Calculated properties

Within DFT (LDA), Pu2ZnGa3 in R-3m (remark: doubtful: it includes the strain energy of another functional's geometry) is found to have an energy of mixing from PuZn2 and PuGa2 in the Fd-3m structure of -30.50 meV/atom.